Crystal	Space group	System	Functional	Remark	Result
free pair of neutral sodium and lutetium atoms	-	best candidate found for the electronic ground state	scalar-relativistic r2SCAN	-	highest occupied one-electron energy level at an internuclear separation of 2 Å -2.87 eV; highest occupied one-electron energy level at an internuclear separation of 2.2 Å -2.77 eV; highest occupied one-electron energy level at an internuclear separation of 2.4 Å -2.65 eV; highest occupied one-electron energy level at an internuclear separation of 2.6 Å -2.52 eV; highest occupied one-electron energy level at an internuclear separation of 2.8 Å -2.92 eV; highest occupied one-electron energy level at an internuclear separation of 3 Å -2.94 eV
copper	No. 225	tensile axis ∥ [111], all other σ_ij = 0	r²SCAN	past the first instability in r2SCAN	E_strain at tensile strain ε = 22.5% 252.6 meV per atom; E_strain at tensile strain ε = 25% 292.8 meV per atom; E_strain at tensile strain ε = 27.5% 331.9 meV per atom
lone chromium adatom on suspended monolayer 1H-WS2 with one oxygen dopant replacing an S atom of the upper face	-	-	rev-vdW-DF2 on r2SCAN+rVV10 geometries	the same calculation in r2SCAN+rVV10 missed its lab check	binding energy at the global-minimum site with respect to the free atom, positive if bound 1.13 eV; ΔE at the most stable site, relative to an adatom on the defect-free sheet -0.06 eV
amorphous In-Ga-Zn oxide (In:Ga:Zn = 1:4:1)	-	O atom (bonded to 1 In and 2 Ga; 3.36 Å from the defect) at an O vacancy (charge 0; the missing O was bonded to 1 In and 2 Ga; nearest metals Ga at 1.6 Å, Ga at 1.7 Å, In at 2.0 Å, Ga at 3.0 Å and Ga at 3.3 Å)	LAK on r2SCAN geometries	such values missed their lab check; a learned potential made the glass	C_Q(¹⁷O) 3.87 MHz
t-phase Hf0.5Zr0.5O2 (P42/nmc) with 12.5% Fe (cation-site basis) and 3.12% compensating O vacancies (O-site basis)	-	fully relaxed Hf14Zr14Fe4O62 supercell, one special quasi-random structure	LDA	not checked against measurements; the tetragonal cell is distorted, and is tetragonal only on average	shortest pseudocubic lattice parameter 5.009 angstrom; middle pseudocubic lattice parameter 5.032 angstrom; long-axis lattice parameter of the pseudocubic cell 5.088 angstrom
methylated amorphous SiO2 (a model of SiOCH), with 2.8 Si-CH3 and 1.4 OH per nm²	-	reaction O-H* + MoOF4 → O-MoOF3* + HF, 1.45 nm² cell, gas at 10 Pa	transition-state theory on optB88-vdW//r2SCAN+rVV10	not checked against measurements; one patch of a glass that a learned potential made; the slab may have a lower form	Arrhenius activation energy for desorption of the gaseous product at 250 °C 0.43 eV; log10 k in s⁻¹ for the product desorption step at 250 °C 12.1
O-deficient, Y-doped monoclinic HfO2 (P21/c), 6.25% of cation sites holding Y and 1.56% of O sites empty for charge neutrality	-	fully relaxed Hf30Y2O63 supercell, one special quasi-random structure	r2SCAN+rVV10	not checked against measurements	VRH bulk modulus 188 GPa; shear modulus (Voigt–Reuss–Hill average) 99 GPa
clean (0001) surface of ruthenium	-	reaction Ru(EtCp)2 → C14H17Ru* + H* (by C-H scission; Ru(EtCp)2 = bis(ethylcyclopentadienyl)ruthenium) at a full inhibitor layer of 1,2,4-triazole (bound by triazole → C2H3N3*; 3.8 per nm²), less one molecule per cell,, surface cell area 1.57 nm², p = 10 Pa	transition-state theory on r2SCAN+rVV10	not checked against measurements; with estimated vibrations	Arrhenius activation energy of the reaction from the adsorbed state at 250 °C 0.08 eV; log₁₀ of the Arrhenius prefactor for the surface reaction starting from the adsorbed state, in s⁻¹, at 250 °C 12.8; log10 of the rate constant from the adsorbed state in s⁻¹ at 250 °C 12.0; decadic logarithm of the reverse reaction rate constant, k in s⁻¹, at 250 °C 5.9; log10 of the fraction of impinging molecules that react at 250 °C 0.0
(111)-oriented CaF2 surface	-	reaction Ca* + F* + CH3COOH(g) → Ca(CH3COO)* + HF(g) at a top Ca atom (originally bonded to 7 F), 1.52 nm² surface cell	r2SCAN+rVV10	not checked against measurements	ligand-uptake reaction energy 0.14 eV
one arsenic atom incorporated at the ruthenium lattice site 0.2 Å below the ruthenium/silicon-terminated (110) surface of RuSi with the CsCl-type structure	-	structural relaxation displaces arsenic from the site	BEEF-vdW on rescaled rev-vdW-DF2 geometries	the same calculation in rev-vdW-DF2 missed its lab check on pure metals; metastable, as the impurity lies lower away from the site	As-on-Ru defect formation energy E_f (chemical potentials: gas-phase AsH3 − 3/2 H2 for As, elemental solid for Ru) 0.75 eV; solute segregation energy (zero at the corresponding site 4.2 Å deep, negative where this site is more stable) -2.96 eV
amorphous InGaZnO4 with a low mass density of 5.53 g cm⁻³	-	O atom (bonded to 1 Ga and 3 Zn at 1.91 to 2.27 Å), pristine, quenched model 8	HSE06 on r2SCAN geometries	such values missed their lab check; a learned potential made the glass; the sign means little, as η is near 1	C_Q(¹⁷O) 2.91 MHz
B2 ScZn	No. 221	r2SCAN-optimized geometry	HSE	-	areal ballistic conductance for transport normal to the (001) plane 0.620 ×10¹⁵ S/m²; areal ballistic conductance for transport normal to the (110) plane 0.708 ×10¹⁵ S/m²; areal ballistic conductance for transport normal to the (111) plane 0.731 ×10¹⁵ S/m²
intermediate in the aqueous cleavage of the Si-O bond of C8H24O4Si4 (SMILES C[Si]1(C)O[Si](C)(C)O[Si:1](C)(C)[O:2][Si](C)(C)O1, between its mapped atoms) by acid hydrolysis with H3O⁺	-	3 further explicit waters, etchant at 1 mol/L, associative path; at this point: adduct	ωB97M-V/SMD//B3LYP-D4	-	WBI of the Si–O bond to the leaving group 0.37; IAO net charge q(Si) of the central atom 1.63 e; partial charge on the leaving oxygen from intrinsic atomic orbital analysis -0.83 e
Si(100) (bare, buckled dimers, p(2×2)) vs. Al2O3 (amorphous, 7.2 OH nm⁻²)	-	initial uptake of BCl3 with no inhibitor, precursor supplied at 10 Pa	transition-state theory on rev-vdW-DF2//r2SCAN+rVV10 (no better than guessing on published processes)	this method missed its lab check on sticking probabilities; first steps on ideal surfaces, not a film's selectivity; one patch of a glass that a learned potential made; the limits are for a further step that takes 1 s or no time; the slab has a lower form; this approach missed its lab check on selectivity; uptake on bare Si may be too high	lower-limit uptake-rate ratio of bare silicon to Al2O3 at 500 °C (log10 scale) -2.7; lower-limit uptake-rate ratio of bare silicon to Al2O3 at 600 °C (log10 scale) -4.1; high end of the range of log10(rate of uptake on adsorbate-free Si / rate on Al2O3) at 500 °C 0.0; high end of the range of log10(rate of uptake on adsorbate-free Si / rate on Al2O3) at 600 °C 0.1
a-InGaZnO (In:Ga:Zn = 1:1:4)	-	O atom (bonded to 1 Ga and 3 Zn; 3.31 Å from the defect) at an O vacancy (charge +2; the missing O was bonded to 1 In and 3 Zn; nearest metals Zn at 2.4 Å, Zn at 2.4 Å, Zn at 2.4 Å, In at 2.6 Å and Zn at 3.1 Å)	r²SCAN	such values missed their lab check; a learned potential made the glass; includes a lasting rearrangement of the glass; the sign means little, as η is near 1	C_Q(¹⁷O) -1.37 MHz; quadrupolar asymmetry 0.96
Si(100)-2×1 surface saturated with H–Si–Si–OH dimers, all oriented the same way within a row	-	surface O atom (bonded to H and Si, and to Ta of the adsorbate; 0.1 Å above the adsorbate-free surface's top heavy atom) beside intact adsorbed Ta(NMe2)5, 0.85 nm⁻² coverage	HSE06 ΔSCF on r2SCAN+rVV10 geometries	its lab check passed, but had no case like this	BE(O 1s) relative to E_vac of the surface prior to adsorption (single-line experimental calibration) 536.56 eV
the second transition state in the aqueous cleavage of the Si-Cl bond of SiCl2(OH)-Cl by OH⁻	-	3 further explicit waters, etchant at 1 mol/L, associative path; at this point: Si-Cl breaks and 3 H transfers	ωB97M-V/SMD//B3LYP-D4	-	WBI of the Si–Cl bond to the leaving group 0.32; IAO net charge q(Si) of the central atom 1.46 e; partial charge on the leaving chlorine from intrinsic atomic orbital analysis -0.77 e
4H-SiC (P63mc) with In on 2.78% of the Si sites (1.3×10²¹ cm⁻³)	-	periodic array of neutral dopants, site beside 4 C (hexagonal), at the undoped r2SCAN lattice, site symmetry 3m, no spin-orbit coupling	r²SCAN	not checked against measurements; another form is close in energy, and other methods may prefer it; its carriers are neither clearly free nor bound	doping-induced conduction band edge shift (aligned at the host cores) 0.086 eV; retained spectral weight at the conduction band minimum (CBM) 97 %; CBM weight on In 1.5 %; energy of the minority-spin conduction band edge relative to the majority-spin edge 0.011 eV
amorphous H12Si108 (a-Si:H, 10 at.% H)	-	one H2 molecule, most favorable site in one cell, center to nearest glass atom 2.29 Å before insertion, shortest contact after insertion 2.27 Å for H–H	PBE0-D3(BJ) on r2SCAN+rVV10 geometries	not checked against measurements; a learned potential made the glass	E_sol (vs. free gas, < 0 if bound) -0.07 eV
zinc-blende aluminum phosphide	No. 216	Si dopant on a P site (Si_P), [defect] = 1×10²⁰ cm⁻³, q = -1, ignoring scattering from mobile carriers	HSE06 (partly with r2SCAN force constants) + T-matrix and Boltzmann transport	the same calculation in r2SCAN missed its lab check on dopants that give free carriers; the change in the bonds probably reaches beyond the atoms calculated	avg. phonon-defect scattering rate (ΔM only, f = 1 THz) 0.00038 ns⁻¹; avg. phonon-defect scattering rate (ΔM only, f = 1.5 THz) 0.0021 ns⁻¹; avg. phonon-defect scattering rate (ΔM only, f = 2 THz) 0.0075 ns⁻¹; avg. phonon-defect scattering rate (ΔM only, f = 3 THz) 0.060 ns⁻¹; avg. phonon-defect scattering rate (ΔM only, f = 4 THz) 0.31 ns⁻¹; avg. phonon-defect scattering rate (ΔM only, f = 6 THz) 0.45 ns⁻¹
displacement of one H2O from [Al(HO2)(H2O)5]²⁺(aq) by HO2⁻(aq) to form [Al(HO2)2(H2O)4]⁺(aq)	-	ligand, in any protonation state: peroxide	PBE0-D3(BJ)/SMD//B3LYP-D4 with no outer waters	the same calculation in ωB97M-V/SMD missed its lab check; the method's mean absolute error on like measurements is 8.8 log units	log K for binding at 25 °C 16.5
atomic Cl adsorbed on TiN(111), with a full layer of F in the places of the next N	-	adsorbate density 1.08 nm^-2	rev-vdW-DF2	an idealized termination; a bond of the surface opens	min. d(Cl–Ti), adsorbate Cl to surface Ti 2.47 angstrom
SiH2F2 on (010)-oriented NiSi with a mixed Ni/Si terminating layer (crystal axes chosen so that b < a < c)	-	-	rev-vdW-DF2	this method missed its lab check on binding energies	harmonic-oscillator adsorption free energy at 10 Pa, 200 °C 0.41 eV; harmonic-oscillator adsorption free energy at 10 Pa, 300 °C 0.67 eV; harmonic-oscillator adsorption free energy at 10 Pa, 400 °C 0.92 eV
reaction CHNH2* → NH2* + CH* on Si-terminated PtSi(011) (axes b < a < c)	-	-	harmonic transition-state theory on rev-vdW-DF2	this method missed its lab check on barriers; the surface itself rearranges	log10(k_rev/s⁻¹) at 300 °C, per site at unit coverages 1.0